Computed values

the reaction acac* → CH3CCHC(CH3)O* + O* on Al/Cu-terminated θ-CuAl2(101) (acac: acetylacetonate) was studied in harmonic transition-state theory on optB88-vdW//rev-vdW-DF2 (remark: the same calculation in rev-vdW-DF2 missed its lab check on barriers; the surface itself rearranges), where its log10 of the reverse rate coefficient in s⁻¹ per surface site at 300 °C, for unit coverages of the reacting species equals 1.7.

the encounter complex in the gas-phase protolytic reaction of AlCl₂F with HCl yielding AlCl₃ and HF (singlet) was studied in ωB97X-D3(BJ), where its aluminum–fluorine distance for the bond that the reaction cleaves equals 1.66 Å, its Al-F MBO (bond broken on reaction) equals 1.08, its hydrogen–chlorine distance for the bond that the reaction cleaves equals 1.29 Å, its H-Cl MBO (bond broken on reaction) equals 0.93, its Al–Cl distance (bond formed in the reaction) equals 2.49 Å and its MBO of the Al–Cl bond that forms in the reaction equals 0.41.

Within r2SCAN meta-GGA, an O atom (bonded to 3 Ga; 2.88 Å from the defect) at an O vacancy holding one H (charge +1; as H on metal; the missing O was bonded to 3 Ga; nearest metals Ga at 1.7 Å, Ga at 2.1 Å, Ga at 2.2 Å, Ga at 3.4 Å and Ga at 3.6 Å) in a-InGaO (In:Ga = 1:5) (remark: not checked against measurements; a learned potential made the glass; the structure isn't a minimum in HSE06; without the cell's charged background, about 0.2 eV higher per unit of positive charge; with the core hole its sign may differ) is found to have an O 1s binding energy shift in the initial-state approximation, relative to the O mean in the pristine film of 0.88 eV and an O 1s BE shift (initial state only, same atom, defective minus pristine) of 0.32 eV.

Within HSE06 hybrid DFT, In on P's site near the interface of pseudomorphic In0.5Ga0.5As on InP(001) (5.2 Å into the InP from interface 1, at a site bonded to 4 In) (remark: one site in one model; this method missed its lab check) is found to have an isotropic HFCC (115In) of the atom with the largest spin population, charge state +1 of -183.6 MHz.

Within transition-state theory with Eckart tunneling on PW6B95-D3(BJ)//ωB97X-D3(BJ), the gas-phase ligand-exchange reaction CrO₂Cl₂ + SiH₂I₂ → CrO₂ClI + SiH₂ClI (remark: not checked against measurements) is found to have a log10 of the high-pressure-limit rate constant (cm³ molecule⁻¹ s⁻¹) at 100 °C of -28.1, a log10 of the high-pressure-limit rate constant (cm³ molecule⁻¹ s⁻¹) at 200 °C of -25.4, a log10 of the high-pressure-limit rate constant (cm³ molecule⁻¹ s⁻¹) at 300 °C of -23.6 and a log10 of the high-pressure-limit rate constant (cm³ molecule⁻¹ s⁻¹) at 400 °C of -22.3.

Ge on Zr's site next to Si on Zr's site in monoclinic ZrO2 (P21/c) (charge -2) was studied in r2SCAN meta-GGA, where its net atomic charge from Bader analysis for one Zr atom 4.5 Å from the center of the defect equals 2.65 e and its net atomic charge from Bader analysis for one Zr atom 4.7 Å from the center of the defect equals 2.65 e.

An O atom (bonded to 1 Ga and 3 Zn; 2.51 Å from the defect) at an O vacancy (charge 0; the missing O was bonded to 1 Ga and 3 Zn; nearest metals Zn at 1.4 Å, Ga at 1.7 Å, Zn at 1.9 Å, Zn at 2.4 Å and Zn at 3.4 Å) in a-GaZnO (Ga:Zn = 1:2) was studied in LAK on r²SCAN geometries (remark: such values missed their lab check; a learned potential made the glass; the sign means little, as η is near 1), where its ¹⁷O quadrupolar coupling constant C_Q equals -2.03 MHz.

Within r²SCAN+rVV10, MgCp2 adsorbed on hydroxylated monoclinic HfO2(001), with 7.6 bridging OH per nm² (coverage 0.95 per nm², intact) (remark: partly dissociated, with a bond stretched by over 18%) is found to have a Bader charge on the adsorbate (net, positive for electron loss) of 0.16 e and a change in vacuum level on adsorption of 0.51 eV.